Computed values

Within ωB97M-V/SMD//B3LYP-D4 with no outer waters, aqueous-phase [Zr(O2)2(H2O)4] (distorted dodecahedral, singlet, ligand bound by 4 O; ligand, in any protonation state: peroxide) is found to have an IAO net charge q(Zr) of 1.63 e, a mean IAO partial charge per coordinated O2 of -1.16 e, an IAO group charge averaged over the water ligands of 0.17 e and a highest IAO charge on any H atom of 0.438 e.
Within harmonic transition-state theory on r2SCAN+rVV10//rev-vdW-DF2, H loss from CH3CH2CH3* to give CH3CH2CH2* and H* on the Si-terminated (210) facet of HfSi (axis convention b < c < a) (remark: the same calculation in rev-vdW-DF2 missed its lab check on barriers) is found to have a log10 of the forward rate constant in s⁻¹ at 200 °C of 1.6, a log10 of the forward rate constant in s⁻¹ at 300 °C of 3.4, a log10 of the forward rate constant in s⁻¹ at 400 °C of 4.7, a log10 of the backward rate constant in site⁻¹ s⁻¹ at 300 °C and unit coverages of 8.8 and a log10 of the probability of reaction per surface impingement from the gas at 300 °C of -7.6.
Within transition-state theory on rev-vdW-DF2//r2SCAN+rVV10, trimethylamine adsorbed on bare TiN(100) (1.16 nm² cell) (remark: not checked against measurements) is found to have an Arrhenius Ea for molecular desorption at 250 °C of 0.85 eV, a log10 k_des (k_des in s⁻¹) for desorption of the intact molecule at 150 °C of 6.8, a log10 k_des (k_des in s⁻¹) for desorption of the intact molecule at 250 °C of 8.7, a log10 k_des (k_des in s⁻¹) for desorption of the intact molecule at 350 °C of 10.0 and a log10 k_des (k_des in s⁻¹) for desorption of the intact molecule at 450 °C of 10.9.
An O vacancy (charge +1; the missing O was bonded to 3 Ga; nearest metals Ga at 1.9 Å, Ga at 2.2 Å, Ga at 2.2 Å, Ga at 3.3 Å and In at 3.3 Å) in amorphous ternary oxide containing indium and gallium in a mole ratio of 1 to 1 was studied in HSE06 on r2SCAN geometries (remark: not checked against measurements; a learned potential made the glass; it may ionize in a larger cell; this form is never the stable one in HSE06), where its overall ESR hyperfine broadening from In, Ga and H nuclei (standard deviation σ) equals 81.5 mT, its rms width of the whole ESR spectrum from In, Ga and H hyperfine coupling with the dominant nucleus omitted equals 27.6 mT and its spin-density participation ratio normalised to a cell of about 180 atoms equals 0.039.
the transition state of the gas-phase reaction Hf(CH3)2Cp2 + SiF(OH)(OSiH3)2 → Hf(OSiF(OSiH3)2)(CH3)Cp2 + CH4 (singlet path; second reactant: a molecular model of a silanol beside a fluoride; surface modeled: silica) was studied in ωB97X-D3(BJ), where its imaginary frequency magnitude equals 333 cm^-1, its r(Hf–H) for the extra bond linking the two reactants equals 2.27 Å, its Hf-H Mayer bond order (extra bond between the reactants) equals 0.14 and its net Hirshfeld charge on the first reactant moiety equals 0.05 e.
Within rev-vdW-DF2//r2SCAN+rVV10, the reaction Co* + 2 HCl(g) + PMe3(g) → CoCl2(PMe3)(g) + H2(g) at the added Co atom (originally bonded to 3 Co) on Co(0001) with an adatom (periodic surface cell, 1.31 nm² in area) (remark: not checked against measurements; another spin state is close in energy) is found to have a ΔE_rxn per atom removed (overall reaction) of -1.04 eV.
Within r2SCAN ΔSCF on HSE06 geometries, an added F atom (bonded to 1 Ga at 1.86 Å and 1 Zn at 2.06 Å with an angle of 126°; 3.9 Å into the amorphous InGaZnO4 from the interface) at an O vacancy with added 2 F (charge 0; 2.9 Å into the amorphous InGaZnO4 from the interface) in a stack of simulation model 2 of a non-crystalline SiO2 layer over non-crystalline InGaZnO4 (remark: atoms' shifts narrowly missed their lab check; one small model of the interface; includes a wider rearrangement of the stack) is found to have a F 1s core level to amorphous InGaZnO4 VBM energy separation (calibrated to one measured peak) of 683.45 eV.
Within DFT-HSE06, a N3≡Ga• dangling bond near the Al2SiO5/GaN(0001) interface (0.9 Å into the GaN from interface 1, the Ga face, (0001), of GaN against Al2SiO5, total charge +1, reaction: Ga-H + H on an anion → bare Ga + H2) (remark: one path at one site in one model; the reactants have a lower arrangement; not checked against measurements) is found to have a forward barrier height of 0.14 eV and a total-energy change from initial to final state of -0.04 eV.
a free-standing brookite TiO2(001) slab with 6 cation layers ((a, b, c) = (9.2, 5.4, 5.1) Å for indexing, 2:1 F-for-O exchange on both faces, 1 O replaced per face per 50 Å² cell) was studied in r2SCAN+rVV10 (remark: not checked against measurements), where its tensile (+) or compressive (−) surface stress along the cell's 5.44 Å axis equals 1.77 N/m, its surface stress in the in-plane direction orthogonal to the 5.44 Å edge of the surface cell (positive values tensile) equals 0.62 N/m and its magnitude of the shear component of the surface stress along the 5.44 Å axis equals 0.79 N/m.
the cleavage of the Si-N bond in SiH2(NH2)-NHSiH3 (a model cluster for hydrogen-rich silicon nitride or polysilazane) by aqueous H3PO4 (3 additional explicit H₂O, etchant at 1 mol L⁻¹, associative reaction path) was studied in ωB97M-V/C-PCM//B3LYP-D4 (remark: this method missed its lab check; no saddle was found, so a constrained structure stands in for it), where its relative Gibbs energy of TS3 (Si-N scission, 25 °C, separated reactants = 0) equals -2.7 kJ mol⁻¹.
Within ωB97M-V/SMD//B3LYP-D4, the reaction in which peracetic acid oxidizes the Si–Ge bond of the SiGe model cluster SiH(GeH3)(OH)–GeH3 in water (1 M etchant, +3 explicit H2O, multi-step oxidation) (remark: this method missed its lab check) is found to have a free energy of the pre-reaction complex with respect to the isolated reactants at 25 °C of 14.9 kJ mol⁻¹, a relative free energy ΔG of the adduct IM1 at 25 °C (separated reactants taken as zero) of 72.7 kJ mol⁻¹, a relative free energy at 25 °C of the adduct formed as the second intermediate, with the sum of the isolated reactants set to zero of 32.0 kJ mol⁻¹, a Gibbs energy of the third transition state relative to the separated reactants (Si-O forms, Ge-O forms, Si-Ge breaks and O-O breaks, 25 °C) of 77.6 kJ/mol and a ΔG(separated reactants → product complex) at 25 °C of -441.7 kJ mol⁻¹.
Within DFT-r2SCAN, N on P's site in zinc-blende AlP (F-43m) (neutral) is found to have a N off-site displacement Δr of 0.00 Å.
Within DFT-r2SCAN, an O atom (bonded to 1 In and 2 Ga; 2.76 Å from the defect) (the higher in shift of 2 such) at an O vacancy holding one H (charge +1; as H on metal; the missing O was bonded to 2 In, 1 Ga and 1 Zn; nearest metals Ga at 1.7 Å, Zn at 2.0 Å, In at 2.6 Å, In at 2.9 Å and Ga at 3.2 Å) in InGaZnO4 in a low-density amorphous state at 5.53 g/cm³ (remark: not checked against measurements; a learned potential made the glass; without the cell's charged background, about 0.2 eV higher per unit of positive charge; with the core hole its sign may differ) is found to have an initial-state oxygen 1s core-electron binding energy minus its mean value in the film without defects of 0.77 eV and an O 1s BE shift (initial state only, same atom, defective minus pristine) of 0.28 eV.
Within DFT-r2SCAN, Be and Sn co-doped wurtzite GaN (8.33% and 8.33% of cation sites, respectively) (no applied stress, one SQS realization with cell contents Ga40Be4Sn4N48, uniformly poled (one domain)) (remark: not checked against measurements) is found to have a stiffness coefficient C11 of 347 GPa, a stiffness coefficient C12 of 126 GPa, a stiffness coefficient C13 of 93 GPa, a stiffness coefficient C33 of 375 GPa and a stiffness coefficient C44 of 94 GPa.
Within harmonic transition-state theory on r2SCAN+rVV10//rev-vdW-DF2, AlH2Br(a) → AlH2(a) + Br(a) on the Al-terminated (110) face of Al3Ti (remark: the same calculation in rev-vdW-DF2 missed its lab check on barriers) is found to have a log10 of the forward rate constant in s⁻¹ at 200 °C of 10.0, a log10 of the forward rate constant in s⁻¹ at 300 °C of 10.5, a log10 of the forward rate constant in s⁻¹ at 400 °C of 10.9, a log10 of the backward rate constant in site⁻¹ s⁻¹ at 300 °C and unit coverages of 12.4 and a log10 of the probability of reaction per surface impingement from the gas at 300 °C of 0.0.
gaseous WH3 (name: tungsten trihydride) was studied in ωB97X-D3(BJ), where its harmonic wavenumber of normal mode 1 of 6 in order of increasing frequency equals 418 cm^-1, its harmonic wavenumber of normal mode 2 of 6 in order of increasing frequency equals 697 cm^-1, its harmonic wavenumber of normal mode 3 of 6 in order of increasing frequency equals 698 cm^-1, its harmonic wavenumber of normal mode 4 of 6 in order of increasing frequency equals 1963 cm^-1, its harmonic wavenumber of normal mode 5 of 6 in order of increasing frequency equals 1963 cm^-1 and its harmonic wavenumber of normal mode 6 of 6 in order of increasing frequency equals 1995 cm^-1.